formula  symmetry  method  result
SrV₂SbO₈  C2/m, monoclinic  r²SCAN+U  principal EFG component Vzz at the Sr site -8.55 ×10²¹ V/m²; asymmetry parameter of the electric field gradient at Sr 0.69; unsigned quadrupole coupling constant (QCC) of Sr 63.1 MHz; highest pure quadrupole resonance frequency of strontium 10.1 MHz; principal EFG component Vzz at the V site 2.75 ×10²¹ V/m²; asymmetry parameter of the electric field gradient at V 0.26
YPd₄Si₂  P4₂/mnm, tetragonal  r²SCAN  n(Y 4d) per atom summed over filled states 2.0; yttrium 4d band centre (filled states only, Fermi level at zero) -2.86 eV; n(Pd 4d) per atom summed over filled states 9.3; palladium 4d band centre (filled states only, Fermi level at zero) -3.64 eV; n(Si 3p) per atom summed over filled states 2.8; silicon 3p band centre (filled states only, Fermi level at zero) -3.95 eV
Zr₂Ir₃Si₅  Ibam, orthorhombic  r²SCAN  bulk elastic modulus 200 GPa
BaAs₂Te₂Se₆  P-1, triclinic  r²SCAN+rVV10  energy separation between the two highest valence bands 0.57 eV
double perovskite lanthanum magnesium titanate  -  r²SCAN  hull distance 0.0 meV atom⁻¹; atomization energy per atom 6.70 eV per atom; density 6.06 g cm⁻³
BaAu2GeTe2S2  C2  r²SCAN+rVV10  mean Bader atomic volume of barium 29.6 Å³; mean Bader atomic volume of gold 28.0 Å³; mean Bader atomic volume of germanium 16.1 Å³; mean Bader atomic volume of tellurium 36.8 Å³; mean Bader atomic volume of sulfur 28.8 Å³
SrFeSn₃  I4mm, tetragonal  r²SCAN  ⟨q_Bader⟩(Sr) 1.39 e; ⟨q_Bader⟩(Fe) -0.16 e; ⟨q_Bader⟩(Sn) -0.41 e
Ca₅Ag₄Sn  P4/mmm, tetragonal  r²SCAN  absorption cross section per particle volume (C_abs/V) for a small sphere immersed in water, 400 to 700 nm 39 μm²/μm³; absorption cross section per particle volume (C_abs/V) for a small sphere immersed in water, 700 to 1350 nm 5.4 μm²/μm³
MnNi4In  F-43m  r²SCAN  interband contribution to ε2 at 0.5 eV 64; interband contribution to ε2 at 0.75 eV 41; interband contribution to ε2 at 1 eV 36; interband contribution to ε2 at 1.25 eV 33; interband contribution to ε2 at 1.5 eV 25; interband contribution to ε2 at 2 eV 17
triclinic H3BO3  P-1  r²SCAN+rVV10  stiffness coefficient c45 -1.9 GPa; stiffness coefficient c46 -2.6 GPa; stiffness coefficient c56 1.4 GPa
ZnNiAlO4  C2/c  r²SCAN+U  unsigned quadrupole coupling constant (QCC) of Ni 23.7 MHz; highest pure quadrupole resonance frequency of nickel 11.9 MHz; principal EFG component Vzz at the Al site -1.36 ×10²¹ V/m²; asymmetry parameter of the electric field gradient at Al 0.64; unsigned quadrupole coupling constant (QCC) of Al 4.81 MHz; highest pure quadrupole resonance frequency of aluminum 1.35 MHz
Ba₃AuAl₄  Pmmn, orthorhombic  r²SCAN  calculated band gap including spin-orbit coupling 0.00 eV
C15H11Cl2NO2  P-1  r²SCAN+rVV10  electron density-of-states effective mass 4.2 m₀; conduction-band effective DOS at 300 K 2.1e+20 cm^-3; energy difference between the first and second conduction bands 0.02 eV; mh 3.2 m₀; hole DOS mass mdh 5.5 m₀; effective valence band density of states (300 K) 3.3e+20 cm^-3
CaScAlSiO₆  C2, monoclinic  r²SCAN  bulk-to-shear modulus ratio 1.75; P-wave velocity VP 7.87 km/s; speed of sound (transverse waves) 4.48 km/s; mean acoustic wave velocity 4.98 km/s; Debye temperature θD 653 K; lower limit of lattice thermal conductivity 1.8 W/(m·K)
Hg₄NiF₁₀  C2/m, monoclinic  r²SCAN+U  volume per atom 13.6 Å3/atom
V₂AlC (vanadium aluminium carbide)  R3m, rhombohedral  r²SCAN  optical reflectivity R at 450 nm 43 %; optical reflectivity R at 550 nm 47 %; optical reflectivity R at 633 nm 46 %; optical reflectivity R at 650 nm 46 %